adsorbed SO2 on clean NiAl(110), molecular adsorption, coverage 1.08 nm⁻² / r²SCAN+rVV10 / minimum O-Ni distance between adsorbate O and surface Ni 2.21 angstrom / minimum S-Ni distance between adsorbate S and surface Ni 2.15 angstrom / minimum O-Al distance between adsorbate O and surface Al 1.83 angstrom / largest-magnitude change in S-O bond length on adsorption (signed) 0.218 angstrom
CH3C(O)O/Ni(111) adsorption system / rev-vdW-DF2 / nearest surface Ni distance from adsorbate O 1.93 angstrom / maximum C–H bond distance in the adsorbate 1.10 angstrom / d(C–C) in the adsorbate 1.50 angstrom / intra-adsorbate C–O bond length 1.27 angstrom